DFT results

r²SCAN run on TlScF4 (space group C2/c) finished: Sc–F nearest-neighbor distance = 1.98 angstrom, Tl–F nearest-neighbor distance = 2.57 angstrom
r2SCAN+rVV10 run on CuSbAsTe (space group R-3m) finished: Cu–Te nearest-neighbor distance = 2.56 angstrom, Sb–As nearest-neighbor distance = 2.69 angstrom
r²SCAN run on PdSnSb (space group P21/c) finished: Pd–Sn nearest-neighbor distance = 2.68 angstrom, Pd–Sb nearest-neighbor distance = 2.70 angstrom
r²SCAN run on PuCuZnP2 (space group P3m1) finished: Cu–P nearest-neighbor distance = 2.40 angstrom, Zn–P nearest-neighbor distance = 2.40 angstrom, Pu–P nearest-neighbor distance = 2.83 angstrom
r²SCAN run on MnNi3Ga (space group C2/c) finished: Ni–Ga nearest-neighbor distance = 2.46 angstrom, Mn–Ni nearest-neighbor distance = 2.48 angstrom
r²SCAN run on MnCoIr6 (space group P4/mmm) finished: minimum Ir–Ir interatomic distance = 2.66 angstrom, Co–Ir nearest-neighbor distance = 2.67 angstrom, Mn–Ir nearest-neighbor distance = 2.69 angstrom
r²SCAN run on ZnInF5 (space group C2/c) finished: Zn–F nearest-neighbor distance = 1.91 angstrom, In–F nearest-neighbor distance = 2.05 angstrom
r²SCAN run on LiNi4Cd (space group F-43m) finished: minimum Ni–Ni interatomic distance = 2.37 angstrom, Li–Ni nearest-neighbor distance = 2.78 angstrom, Ni–Cd nearest-neighbor distance = 2.78 angstrom
r²SCAN run on Mg2Ag4In3 (space group R-3m) finished: Ag–In nearest-neighbor distance = 2.78 angstrom, Mg–Ag nearest-neighbor distance = 2.84 angstrom
r²SCAN run on AgMoTeO6 (space group P-31c) finished: Te–O nearest-neighbor distance = 1.95 angstrom, Mo–O nearest-neighbor distance = 1.97 angstrom, Ag–O nearest-neighbor distance = 2.50 angstrom
r²SCAN run on Zr3Pd4As4 (space group Pm) finished: Pd–As nearest-neighbor distance = 2.47 angstrom, Zr–As nearest-neighbor distance = 2.65 angstrom
r²SCAN run on RbCuHF6 (space group P1) finished: H–F nearest-neighbor distance = 0.98 angstrom, Cu–F nearest-neighbor distance = 1.75 angstrom, Rb–F nearest-neighbor distance = 2.84 angstrom
r²SCAN run on K2Ca(SO4)2 (space group R-3m) finished: S–O nearest-neighbor distance = 1.47 angstrom, Ca–O nearest-neighbor distance = 2.48 angstrom, K–O nearest-neighbor distance = 2.59 angstrom
r2SCAN+rVV10 run on C12H24AgI3S6 (space group C2/m) finished: C–H nearest-neighbor distance = 1.09 angstrom, C–S nearest-neighbor distance = 1.81 angstrom, Ag–S nearest-neighbor distance = 2.72 angstrom, minimum I–I interatomic distance = 2.93 angstrom
r2SCAN+U run on Ba2PuAmO6 (space group Immm) finished: Am–O nearest-neighbor distance = 2.17 angstrom, Pu–O nearest-neighbor distance = 2.20 angstrom, Ba–O nearest-neighbor distance = 2.97 angstrom
r2SCAN+rVV10 run on Ba4SiTeI2 (space group P2/m) finished: Ba–Si nearest-neighbor distance = 3.21 angstrom, Ba–Te nearest-neighbor distance = 3.44 angstrom, Ba–I nearest-neighbor distance = 3.60 angstrom